{"formula": "Ni1 Si2 Zr1", "sg": "Cmcm, no. 63", "xc": "r2SCAN", "bulk elastic modulus [GPa]": 169}
{"formula": "Al2 Ca1 Ni1", "sg": "Cmcm, no. 63", "xc": "r2SCAN", "bulk elastic modulus [GPa]": 64}